Calculated properties

Pd$_{2}$AgCu$_{3}$ (I4/mmm) (I4/mmm-type order, 67% pairs of dissimilar atoms) was studied in MACE-MPA-0 (machine-learned potential), where its S-wave velocity of the polycrystalline material equals 1.702 km s⁻¹ and its Debye temperature derived from elastic moduli equals 236.9 K.
Within HSE06, ordered GeZnSe$_{0.5}$Te$_{1.5}$ (P3m1) is found to have a theoretical minimum vertical band gap of 0.544 eV.